DFT results

An O atom (of a hydroxyl; neighbours In at 2.17 Å (which has 6 O), In at 2.17 Å (6 O); H at 0.973 Å; 0.97 Å from the defect) at interstitial H (charge +1; as a hydroxyl; nearest metals In at 2.4 Å, In at 2.6 Å, Ga at 2.9 Å, Ga at 3.0 Å and Zn at 3.2 Å) in low-density a-InGaZnO4 model with ρ = 5.24 g·cm⁻³ (convolved with a 1 eV broadening function, energies calibrated on the observed peak of ZnO) was studied in LAK with a full core hole on r2SCAN geometries (remark: not checked against measurements; a learned potential made the glass), where its maximum cross-section σ_max of the 1st of 2 O K-edge absorption peaks equals 1.69 Mb and its σ_abs at O K-edge peak 2 of 2 equals 0.75 Mb.